First-principles data

formula	space group	system	method	phonon-limited resistivity at 77 K by Ziman's formula in r2SCAN, with any correction for spin-orbit coupling [μΩ cm]
Ta₄NbGe₃	I4/mcm	spin-orbit: if heavy	the Boltzmann equation for a metal (r2SCAN, scaled by Ziman's formula, with PBEsol's spin-orbit correction)	7.17
Hf₄ZrC₄	I4/m	-	the Boltzmann equation for a metal (r2SCAN, scaled by Ziman's formula, with PBEsol's spin-orbit correction)	2.20
ZrAuZn₂	Cmcm	-	the Boltzmann equation for a metal (r2SCAN, scaled by Ziman's formula, with PBEsol's spin-orbit correction)	5.37
Ta₂V₃Ge	P6₃/mmc	-	the Boltzmann equation for a metal (r2SCAN, scaled by Ziman's formula, with PBEsol's spin-orbit correction)	18.97
PtIrTe3	R-3m	-	the Boltzmann equation for a metal (r2SCAN, scaled by Ziman's formula, with PBEsol's spin-orbit correction)	8.28
PaPd12In3	P4/mmm	-	the Boltzmann equation for a metal (r2SCAN, scaled by Ziman's formula, with PBEsol's spin-orbit correction)	3.28
Sc₁₀Tl₄O₃	I4/mmm	-	the Boltzmann equation for a metal (r2SCAN, scaled by Ziman's formula, with PBEsol's spin-orbit correction)	10.92
Hf₂Al₄C₅	R3̄m	-	the Boltzmann equation for a metal (r2SCAN, scaled by Ziman's formula, with PBEsol's spin-orbit correction)	4.99
Y₄ThN₅	I4/m	-	the Boltzmann equation for a metal (r2SCAN, scaled by Ziman's formula, with PBEsol's spin-orbit correction)	0.94
LaHfPd6	Fm-3m	spin-orbit: if heavy	the Boltzmann equation for a metal (r2SCAN, scaled by Ziman's formula, with PBEsol's spin-orbit correction)	1.14
Ti₅Sn₂C₃	R3̄m	-	the Boltzmann equation for a metal (r2SCAN, scaled by Ziman's formula, with PBEsol's spin-orbit correction)	1.41
Hf2NbC3	Immm	spin-orbit: if heavy	the Boltzmann equation for a metal (r2SCAN, scaled by Ziman's formula, with PBEsol's spin-orbit correction)	2.14